Relaxed structures from a DFT study of interstitial H in amorphous In-Ga-Zn oxide (In:Ga:Zn = 4:1:1)

They can include metastable forms and reference structures, such as a clean host or a free molecule. Learned potentials proposed many of the starting structures, and made any amorphous part.

A periodic cell (Ga12HIn48O102Zn12, charge +1), relaxed in r2SCAN:
175
Lattice="13.1759 0 0 0 13.1759 0 0 0 13.1759" pbc="T T T"
O 1.536 6.762 0.054
In 8.01 10.331 0.071
In 10.708 12.384 0.06
O 0.956 9.485 0.156
O 4.057 11.386 0.234
O 2.435 1.598 0.428
O 6.308 8.849 0.525
O 9.114 5.674 0.606
In 7.591 7.124 0.608
O 11.791 0.932 0.747
O 5.037 0.799 0.753
O 1.302 12.352 0.778
O 9.03 8.762 0.94
O 11.828 10.825 0.866
O 12.047 5.166 1.057
O 6.557 11.486 1.083
O 7.967 1.234 1.182
Ga 0.436 10.846 1.325
In 10.988 8.914 1.44
O 9.222 11.849 1.383
O 1.085 3.695 1.518
In 3.251 12.878 1.498
O 4.297 3.405 1.586
O 3.226 9.315 1.576
O 3.711 6.43 1.67
O 12.792 7.904 1.836
In 1.966 7.8 1.916
In 5.146 10.042 1.88
In 6.079 2.275 1.953
Ga 2.594 2.714 2.039
Zn 7.428 12.729 2.191
H 1.367 5.31 2.284
In 12.389 3.358 2.37
Zn 9.178 2.052 2.475
Ga 12.252 6.293 2.62
In 9.064 5.178 2.663
O 7.308 6.438 2.662
O 7.664 3.405 2.81
O 1.175 6.109 2.841
O 10.396 3.472 2.904
O 10.473 6.83 2.996
O 2.901 1.105 3.068
In 4.257 5.076 3.082
O 0.92 10.573 3.08
O 4.121 11.643 3.133
In 9.958 11.672 3.34
O 10.89 9.797 3.418
O 6.321 0.811 3.559
O 9.762 0.677 3.718
O 12.952 1.865 3.661
O 2.545 3.757 3.691
O 5.681 8.917 3.691
O 7.929 11.623 3.907
O 12.444 4.95 4.004
Ga 7.011 7.596 4.013
Zn 2.664 10.647 4.039
Ga 11.615 0.84 4.408
O 11.716 12.193 4.391
O 5.37 4.154 4.528
O 8.296 8.828 4.486
In 12.672 10.312 4.547
In 10.233 8.163 4.593
In 1.405 5.228 4.746
In 4.606 13.077 4.651
In 1.987 1.966 4.768
O 3.604 6.211 4.846
O 2.449 8.854 4.759
In 7.284 3.559 4.865
O 9.044 4.835 4.932
Zn 4.235 8.132 4.929
In 7.887 0.263 5.048
Zn 10.856 3.991 4.987
O 12.297 8.228 5.205
In 6.894 10.284 5.235
O 6.724 6.864 5.729
O 3.852 1.516 5.751
O 3.162 11.691 5.789
O 0.675 0.804 5.921
O 11.134 1.925 5.892
O 6.195 12.295 5.928
O 7.96 2.032 6.099
O 1.358 3.569 6.122
In 4.852 5.22 6.347
O 5.206 9.409 6.259
O 0.402 10.589 6.426
O 9.212 12.624 6.444
O 1.089 6.391 6.455
O 9.993 7.223 6.532
In 1.511 8.57 6.571
O 11.851 4.429 6.713
In 8.37 5.765 6.748
In 12.179 6.785 6.724
In 12.964 2.47 6.893
O 6.737 4.388 6.893
In 1.588 12.475 6.919
O 10.392 10.01 7.219
O 7.866 9.702 7.26
Zn 3.997 10.544 7.272
Ga 3.933 1.996 7.537
In 10.228 0.932 7.551
Zn 1.841 4.818 7.613
O 4.609 6.828 7.638
In 6.255 8.107 7.565
Ga 9.058 11.296 7.704
O 3.746 3.861 7.768
Ga 9.351 8.542 7.759
Zn 12.175 10.055 7.802
Zn 6.069 12.761 7.816
In 7.419 2.789 8.018
O 9.225 4.34 8.122
O 0.033 8.395 8.117
O 2.748 9.195 8.222
O 2.742 0.805 8.273
O 5.684 1.489 8.259
Ga 11.035 4.584 8.363
O 8.012 7.13 8.42
O 12.247 1.25 8.477
O 11.664 6.258 8.679
O 4.67 11.694 8.71
O 1.037 11.904 8.819
O 10.355 12.314 8.84
O 7.635 11.921 8.901
O 8.933 1.627 9.055
O 1.22 3.607 9.133
O 2.088 6.144 9.17
In 3.73 7.549 9.406
O 5.597 8.794 9.498
O 9.868 8.492 9.587
In 1.208 9.916 9.617
Zn 6.142 10.726 9.631
In 0.169 6.718 9.739
O 11.311 3.51 9.811
In 12.338 12.636 9.79
O 12.255 10.515 9.932
In 2.967 12.691 9.901
In 3.065 4.322 10.015
O 7.186 3.49 10.069
Zn 5.751 1.539 10.248
In 13.091 2.444 10.161
Ga 8.729 7.131 10.187
In 9.263 3.579 10.289
In 8.937 12.93 10.351
O 4.468 5.839 10.533
O 4.586 3.063 10.754
O 0.647 0.555 10.919
O 9.537 5.635 10.86
O 0.805 8.311 10.867
O 2.532 10.912 10.868
In 10.782 9.595 11.061
O 4.395 0.406 11.186
O 10.847 0.274 11.351
In 6.051 4.627 11.363
O 7.261 0.578 11.458
O 6.478 10.69 11.548
O 12.676 5.939 11.62
O 7.878 7.884 11.598
In 5.891 8.514 11.627
O 3.792 8.211 11.695
O 9.509 11.082 11.81
O 9.352 2.748 12.204
O 12.883 2.853 12.231
O 2.678 4.383 12.167
Zn 11.076 2.046 12.473
O 11.44 8.17 12.505
In 5.635 12.419 12.497
In 4.137 2.336 12.649
In 10.767 5.954 12.582
Ga 0.194 7.913 12.58
In 2.872 9.898 12.63
Ga 7.771 1.94 12.662
O 5.925 6.199 12.711
In 3.71 6.267 12.742
O 6.329 3.063 12.894
In 0.696 4.714 12.885
In 0.557 0.908 13.013

A periodic cell (Ga12HIn48O102Zn12, charge +1), relaxed in HSE06:
175
Lattice="13.1759 0 0 0 13.1759 0 0 0 13.1759" pbc="T T T"
O 1.552 6.763 0.041
In 10.71 12.366 0.045
In 8.005 10.33 0.06
O 0.992 9.5 0.178
O 4.048 11.389 0.258
O 2.424 1.615 0.409
O 6.303 8.846 0.519
O 9.122 5.707 0.605
In 7.584 7.13 0.596
O 11.792 0.904 0.701
O 5.02 0.791 0.757
O 11.846 10.823 0.844
O 1.301 12.374 0.802
O 9.016 8.773 0.935
O 12.027 5.133 1.041
O 6.559 11.475 1.083
O 7.945 1.247 1.183
Ga 0.447 10.858 1.334
In 10.971 8.941 1.399
O 9.227 11.843 1.369
O 1.065 3.707 1.527
In 3.24 12.891 1.516
O 4.29 3.383 1.616
O 3.253 9.3 1.592
O 3.729 6.384 1.663
O 12.74 7.86 1.682
In 2.047 7.751 1.873
In 5.157 10.044 1.888
In 6.067 2.257 1.961
Ga 2.566 2.721 2.031
Zn 7.424 12.729 2.19
H 1.348 5.354 2.305
In 12.371 3.366 2.376
Zn 9.141 2.081 2.484
In 9.043 5.192 2.648
Ga 12.231 6.289 2.563
O 7.326 6.469 2.656
O 7.625 3.417 2.817
O 1.164 6.156 2.849
O 10.367 3.502 2.897
O 10.478 6.808 3.017
O 2.851 1.134 3.059
In 4.237 5.057 3.106
O 0.901 10.581 3.095
O 4.102 11.659 3.143
In 9.919 11.63 3.322
O 10.893 9.78 3.388
O 6.312 0.783 3.553
O 9.687 0.661 3.691
O 12.831 1.872 3.669
O 2.52 3.784 3.696
O 5.702 8.933 3.697
O 7.921 11.612 3.921
O 12.452 4.965 3.966
Ga 7.03 7.613 4.016
Zn 2.647 10.656 4.059
Ga 11.508 0.83 4.361
O 11.646 12.182 4.374
O 5.359 4.163 4.55
O 8.32 8.832 4.501
In 12.649 10.34 4.549
In 10.245 8.154 4.58
In 4.634 13.036 4.679
In 2.109 2.006 4.818
In 1.367 5.237 4.752
O 2.479 8.883 4.827
In 7.269 3.581 4.868
Zn 10.845 4.064 4.946
O 9.015 4.856 4.927
O 3.612 6.21 4.854
Zn 4.251 8.127 4.947
In 7.883 0.262 5.049
O 12.28 8.27 5.22
In 6.917 10.273 5.257
O 6.749 6.883 5.73
O 3.936 1.508 5.765
O 3.173 11.699 5.817
O 0.777 0.823 5.891
O 11.087 1.846 5.896
O 6.211 12.278 5.939
O 7.892 2.037 6.08
O 1.34 3.577 6.125
O 5.238 9.401 6.272
In 4.842 5.209 6.362
O 1.069 6.402 6.45
O 0.394 10.618 6.413
O 10.008 7.231 6.537
O 9.178 12.64 6.473
In 1.511 8.589 6.595
O 11.834 4.378 6.674
In 8.372 5.776 6.748
In 12.921 2.427 6.773
In 12.188 6.854 6.758
O 6.742 4.405 6.899
In 1.598 12.483 6.931
O 7.873 9.705 7.269
O 10.391 10.022 7.251
Zn 4.008 10.524 7.269
In 10.235 0.92 7.574
Ga 3.973 1.985 7.559
Zn 1.81 4.797 7.64
O 4.629 6.823 7.636
In 6.267 8.095 7.568
Ga 9.064 11.301 7.714
O 3.747 3.845 7.76
Ga 9.353 8.547 7.759
Zn 12.187 10.088 7.799
Zn 6.104 12.758 7.828
In 7.427 2.804 8.011
O 9.232 4.363 8.119
O 0.031 8.413 8.116
O 2.744 9.188 8.247
O 2.799 0.772 8.278
O 5.715 1.488 8.282
Ga 11.05 4.558 8.328
O 12.283 1.252 8.437
O 8.02 7.136 8.416
O 11.743 6.203 8.665
O 4.711 11.666 8.705
O 1.065 11.894 8.821
O 10.367 12.332 8.844
O 7.659 11.91 8.925
O 8.928 1.639 9.04
O 1.26 3.629 9.205
O 2.09 6.161 9.183
In 3.746 7.532 9.393
O 5.602 8.773 9.502
O 9.875 8.48 9.585
In 1.208 9.916 9.646
Zn 6.175 10.703 9.639
O 11.3 3.479 9.774
In 0.183 6.718 9.787
In 12.345 12.647 9.776
O 12.259 10.539 9.92
In 3.051 12.633 9.868
In 3.072 4.329 10.042
In 13.093 2.448 10.133
O 7.196 3.518 10.063
Ga 8.732 7.128 10.185
Zn 5.765 1.539 10.27
In 9.267 3.599 10.282
In 8.94 12.95 10.348
O 4.475 5.831 10.529
O 4.579 3.053 10.779
O 0.578 0.564 10.919
O 9.554 5.642 10.858
O 0.735 8.337 10.899
O 2.549 10.903 10.874
In 10.796 9.598 11.032
O 4.418 0.375 11.18
O 10.811 0.255 11.348
In 6.046 4.613 11.366
O 7.273 0.576 11.464
O 12.675 5.928 11.64
O 7.85 7.857 11.584
In 5.886 8.512 11.629
O 6.468 10.683 11.563
O 3.802 8.205 11.711
O 9.519 11.051 11.814
O 9.347 2.744 12.183
O 12.89 2.855 12.208
O 2.683 4.406 12.181
Zn 11.081 2.031 12.436
O 11.414 8.181 12.469
In 5.623 12.407 12.513
In 10.769 5.967 12.577
Ga 0.173 7.931 12.65
In 2.891 9.897 12.638
Ga 7.772 1.943 12.66
In 4.142 2.326 12.666
O 5.923 6.173 12.711
In 3.725 6.253 12.734
O 6.319 3.048 12.889
In 0.696 4.702 12.882
In 0.554 0.907 12.998
